B3LYP-D4/C-PCM with no outer waters predicts that [TiO(C6H4O2)(OH)2]2- (solvent: water) (distorted square pyramidal, singlet, ligand bound by 2 phenolic O; ligand, in any protonation state: catecholate) has an O–H bond length for the most positively charged H of 0.969 Å, a zero point energy EZP of 300.0 kJ mol⁻¹ and a Ti coordination number of 5.
B3LYP-D4/C-PCM with no outer waters gives the aqueous [Au(SO4)(H2O)]⁻ ion (linear, singlet, ligand bound by 1 sulfuryl O; ligand, in any protonation state: sulfate) an O–H bond length for the most positively charged H of 0.974 Å, a zero point energy EZP of 110.4 kJ mol⁻¹ and an Au coordination number of 2.
B3LYP-D4/C-PCM with no outer waters gives the aqueous species Ag(C2H7NO)(H2O)⁺ (distorted T-shaped, singlet, ligand bound by 1 alcohol OH and 1 amine N, protonated at coordinated alcohol O; ligand, in any protonation state: ethanolamine) an O–H bond length for the most positively charged H of 0.972 Å, a zero point energy EZP of 326.1 kJ mol⁻¹ and an Ag coordination number of 3.
B3LYP-D4/C-PCM with no outer waters predicts that the aqueous [ScF4(H2O)2]⁻ ion (geometry: octahedral, multiplicity: 1) has an O–H bond length for the most positively charged H of 0.970 Å, a zero point energy EZP of 143.2 kJ mol⁻¹ and a Sc coordination number of 6.
B3LYP-D4/C-PCM with no outer waters gives aqueous [Ta(H2PO4)2(OH)3(H2O)] (octahedral, singlet, ligand bound by 2 phosphoryl O, protonated at phosphoryl O ×4; ligand, in any protonation state: phosphate) an O–H bond length for the most positively charged H of 0.974 Å, a zero point energy EZP of 368.9 kJ mol⁻¹ and a Ta coordination number of 6.
B3LYP-D4/C-PCM with no outer waters predicts that aqueous [Y(C5H7O2)(H2O)6]²⁺ (dodecahedral, singlet, ligand bound by 2 carbonyl O; ligand, in any protonation state: acetylacetonate) has an O–H bond length for the most positively charged H of 0.970 Å, a zero point energy EZP of 669.5 kJ mol⁻¹ and an Y coordination number of 8.
B3LYP-D4/C-PCM with no outer waters gives aqueous [TeOF3(OH)2]⁻ (octahedral, singlet) an O–H bond length for the most positively charged H of 0.975 Å, a zero point energy EZP of 93.0 kJ mol⁻¹ and a Te coordination number of 6.
B3LYP-D4/C-PCM with no outer waters gives the aqueous [Al(C2H3O2)3(H2O)3] complex (octahedral, singlet, ligand bound by 3 carboxyl O; ligand, in any protonation state: acetate) an O–H bond length for the most positively charged H of 0.971 Å, a zero point energy EZP of 605.1 kJ mol⁻¹ and an Al coordination number of 6.
B3LYP-D4/C-PCM with no outer waters gives [Sn(NH2OH)(H2O)5]2+ (solvent: water) (distorted pentagonal pyramidal, singlet, ligand bound by 1 O on N, protonated at amine N; ligand, in any protonation state: hydroxylamine) an O–H bond length for the most positively charged H of 0.972 Å, a zero point energy EZP of 427.3 kJ mol⁻¹ and a Sn coordination number of 6.
B3LYP-D4/C-PCM with no outer waters predicts that the aqueous [Cu(C2H3O2)(H2O)] complex (linear, singlet, ligand bound by 1 carboxyl O; ligand, in any protonation state: acetate) has an O–H bond length for the most positively charged H of 0.973 Å, a zero point energy EZP of 196.2 kJ mol⁻¹ and a Cu coordination number of 2.
B3LYP-D4/C-PCM with no outer waters gives C8H5O4⁻ in water (singlet, protonated at carboxyl O; ligand, in any protonation state: phthalate) an O–H bond length for the most positively charged H of 0.976 Å and a zero point energy EZP of 306.9 kJ mol⁻¹.
B3LYP-D4/C-PCM with no outer waters gives the aqueous [GeCl(OH)4]⁻ ion (trigonal bipyramidal, spin multiplicity 1) an O–H bond length for the most positively charged H of 0.972 Å, a zero point energy EZP of 145.3 kJ mol⁻¹ and a Ge coordination number of 5.
B3LYP-D4/C-PCM with no outer waters predicts that the aqueous [MoF4(H2O)2]⁻ ion (octahedral, spin multiplicity 4) has an O–H bond length for the most positively charged H of 0.972 Å, a zero point energy EZP of 146.6 kJ mol⁻¹ and a Mo coordination number of 6.
B3LYP-D4/C-PCM with no outer waters gives aqueous [Ru(C2H6NO)(H2O)4]²⁺ (octahedral, doublet, ligand bound by 1 alcohol O and 1 amine N; ligand, in any protonation state: ethanolamine) an O–H bond length for the most positively charged H of 0.973 Å, a zero point energy EZP of 506.8 kJ mol⁻¹ and a Ru coordination number of 6.
B3LYP-D4/C-PCM with no outer waters gives [Co(NH2OH)(H2O)5]2+ (solvent: water) (octahedral, quartet, ligand bound by 1 O on N, protonated at amine N; ligand, in any protonation state: hydroxylamine) an O–H bond length for the most positively charged H of 0.971 Å, a zero point energy EZP of 436.9 kJ mol⁻¹ and a Co coordination number of 6.
B3LYP-D4/C-PCM with no outer waters predicts that [Fe(C3H7NO2)(OH)(H2O)4]2+ (solvent: water) (octahedral, sextet, ligand bound by 1 carboxyl O, protonated at amine N; ligand, in any protonation state: β-alaninate) has an O–H bond length for the most positively charged H of 0.972 Å, a zero point energy EZP of 587.7 kJ mol⁻¹ and a Fe coordination number of 6.
B3LYP-D4/C-PCM with no outer waters gives the aqueous [Ga(C2H6O7P2)(OH)(H2O)3] complex (octahedral, singlet, ligand bound by 2 phosphoryl O, protonated at alcohol O and phosphoryl O ×2; ligand, in any protonation state: 1-hydroxyethane-1,1-diphosphonate) an O–H bond length for the most positively charged H of 0.973 Å, a zero point energy EZP of 518.8 kJ mol⁻¹ and a Ga coordination number of 6.
B3LYP-D4/C-PCM with no outer waters gives the aqueous species Cu(NH2OH)(H2O)3⁺ (roughly seesaw, singlet, ligand bound by 1 amine N, protonated at O on N; ligand, in any protonation state: hydroxylamine) an O–H bond length for the most positively charged H of 0.971 Å, a zero point energy EZP of 300.0 kJ mol⁻¹ and a Cu coordination number of 4.
B3LYP-D4/C-PCM with no outer waters predicts that [Mn(NH2OH)2(H2O)4]2+ (solvent: water) (octahedral, sextet, ligand bound by 1 O on N and 1 amine N, protonated at O on N and amine N; ligand, in any protonation state: hydroxylamine) has an O–H bond length for the most positively charged H of 0.971 Å, a zero point energy EZP of 479.5 kJ mol⁻¹ and a Mn coordination number of 6.
B3LYP-D4/C-PCM with no outer waters predicts that the aqueous species Sn(C5H7O2)(H2O)2⁺ (distorted seesaw, singlet, ligand bound by 2 carbonyl O; ligand, in any protonation state: acetylacetonate) has an O–H bond length for the most positively charged H of 0.972 Å, a zero point energy EZP of 416.4 kJ mol⁻¹ and a Sn coordination number of 4.
B3LYP-D4/C-PCM with no outer waters gives [Cr(NH3)2(OH)(H2O)3]2+ (solvent: water) (octahedral, spin multiplicity 4) an O–H bond length for the most positively charged H of 0.972 Å, a zero point energy EZP of 436.2 kJ mol⁻¹ and a Cr coordination number of 6.
B3LYP-D4/C-PCM with no outer waters gives the aqueous [Fe(OH)3(H2O)]⁻ ion (distorted tetrahedral, quintet) an O–H bond length for the most positively charged H of 0.970 Å, a zero point energy EZP of 154.9 kJ mol⁻¹ and a Fe coordination number of 4.
B3LYP-D4/C-PCM with no outer waters predicts that aqueous [Pd(C3H4N2)(H2O)3]²⁺ (square planar, singlet, ligand bound by 1 ring N, protonated at ring N; ligand, in any protonation state: imidazole) has an O–H bond length for the most positively charged H of 0.975 Å, a zero point energy EZP of 396.6 kJ mol⁻¹ and a Pd coordination number of 4.
B3LYP-D4/C-PCM with no outer waters predicts that the aqueous [WO(O2)(OH)2(H2O)2] complex (distorted pentagonal bipyramidal, singlet, ligand bound by 2 O; ligand, in any protonation state: peroxide) has an O–H bond length for the most positively charged H of 0.974 Å, a zero point energy EZP of 223.1 kJ mol⁻¹ and a W coordination number of 7.
B3LYP-D4/C-PCM with no outer waters gives aqueous [GeF2(OH)4]²⁻ (octahedral, singlet) an O–H bond length for the most positively charged H of 0.968 Å, a zero point energy EZP of 149.0 kJ mol⁻¹ and a Ge coordination number of 6.
B3LYP-D4/C-PCM with no outer waters gives the aqueous species Ni(NO2)(H2O)4⁺ (distorted octahedral, triplet, ligand bound by 2 O; ligand, in any protonation state: nitrite) an O–H bond length for the most positively charged H of 0.972 Å, a zero point energy EZP of 288.1 kJ mol⁻¹ and a Ni coordination number of 6.
B3LYP-D4/C-PCM with no outer waters predicts that the aqueous species Cu(C2H3O3)(H2O)4⁺ (octahedral, doublet, ligand bound by 1 alcohol OH and 1 carboxyl O, protonated at coordinated alcohol O; ligand, in any protonation state: glycolate) has an O–H bond length for the most positively charged H of 0.973 Å, a zero point energy EZP of 402.1 kJ mol⁻¹ and a Cu coordination number of 6.
B3LYP-D4/C-PCM with no outer waters gives [VO2(O2)(OH)]2- (solvent: water) (roughly trigonal bipyramidal, singlet, ligand bound by 2 O; ligand, in any protonation state: peroxide) an O–H bond length for the most positively charged H of 0.968 Å, a zero point energy EZP of 62.5 kJ mol⁻¹ and a V coordination number of 5.
B3LYP-D4/C-PCM with no outer waters predicts that the aqueous [Ca(C2H6O7P2)(H2O)5] complex (capped trigonal prismatic, singlet, ligand bound by 2 phosphoryl O, protonated at alcohol O and phosphoryl O ×2; ligand, in any protonation state: 1-hydroxyethane-1,1-diphosphonate) has an O–H bond length for the most positively charged H of 0.973 Å, a zero point energy EZP of 598.3 kJ mol⁻¹ and a Ca coordination number of 7.
B3LYP-D4/C-PCM with no outer waters gives aqueous [Ga(HP2O7)(OH)(H2O)3]⁻ (octahedral, singlet, ligand bound by 2 phosphoryl O, protonated at phosphoryl O; ligand, in any protonation state: pyrophosphate) an O–H bond length for the most positively charged H of 0.973 Å, a zero point energy EZP of 344.1 kJ mol⁻¹ and a Ga coordination number of 6.
B3LYP-D4/C-PCM with no outer waters predicts that the aqueous [Si(C2O4)(OH)3]⁻ ion (trigonal bipyramidal, singlet, ligand bound by 2 carboxyl O; ligand, in any protonation state: oxalate) has an O–H bond length for the most positively charged H of 0.969 Å, a zero point energy EZP of 187.5 kJ mol⁻¹ and a Si coordination number of 5.
B3LYP-D4/C-PCM with no outer waters predicts that [ScF(H2O)5]2+ (solvent: water) (geometry: octahedral, multiplicity: 1) has an O–H bond length for the most positively charged H of 0.971 Å, a zero point energy EZP of 318.2 kJ mol⁻¹ and a Sc coordination number of 6.